We ran DD-PBE0 on HSE06 geometries on Zn on Al's site next to a vacancy of N in wurtzite AlN (P63mc) (charge +1, spin 1/2, about Cs symmetry, nucleus: Al with 4 N at 1.87 to 1.92 Å, 2.99 Å from the atom with the most spin, mean of 2 alike) (remark: the sign means little, as η is near 1) and found that its aluminum-27 nuclear quadrupole coupling eQV_zz/h is -3.17 MHz.
When Hg on Al's site in alpha-Al2O3 (R-3c) (charge +1, spin 1, about C3 symmetry, nucleus: Al with 6 O at 1.83 to 2.03 Å, 2.82 Å from the atom with the most spin) is calculated with PBEsol on HSE06 geometries, the aluminum-27 nuclear quadrupole coupling eQV_zz/h is 5.22 MHz and the integrated spin magnetization in the atom's Voronoi volume is -0.004 electrons.